{"formula": "hydroxyl-covered monoclinic ZrO2(-111) with a bridging OH density of 4.5 × 10¹⁴ cm⁻²", "case": "surface Zr atom (bonded to 6 O, and to O of the adsorbate; 1.3 Å below the adsorbate-free surface's top heavy atom) beside the adsorbed product of the step O-Zr(C5H5)(NMe2)2* + H2O → O-Zr(C5H5)(NMe2)(OH)* + HNMe2 (earlier: ZrCp(NMe2)3 binds at O-H and loses NMe2 as HNMe2), coverage 0.75 per nm²", "xc": "r²SCAN on r²SCAN+rVV10 geometries", "remark": "the product may have lower forms", "initial-state Bader charge of Zr (no core hole) [e]": 2.68, "final-state Bader charge of Zr, including the core-hole charge [e]": 2.73}
{"formula": "alpha-aluminium oxide", "sg": "R-3c", "case": "H_{i}-Zr_{Al} associate, charge 0, atom: Zr with 1 H at 1.73 Å and 6 O at 2.02 to 2.19 Å, part of the defect", "xc": "r²SCAN", "ground-state partial charge on zirconium from Bader analysis [e]": 2.46}